Simulation summary

r2SCAN predicts that the RuAl(110)/O-terminated α-quartz SiO2(0001) coincidence interface with Cl substituted on Ru sites (preferred site, area per solute 1.26 nm², surface cell ratio 10:6, relative rotation 0°, residual SiO2 strain 1.1% / -1%) (remark: an idealized interface, with no sites tried inside the SiO2; the partner has distorted; the host has moments that may be an artifact; the interface was relaxed in a higher electronic state) has a distance from the Cl solute to the nearest Al atom of 2.24 Å, a distance from the Cl solute to the nearest O atom of 2.83 Å, a distance from the Cl solute to the nearest Si atom of 3.00 Å, a Q_Bader(Cl solute) of -0.88 e and a volume of the Voronoi polyhedron around the Cl solute of 19.7 Å3.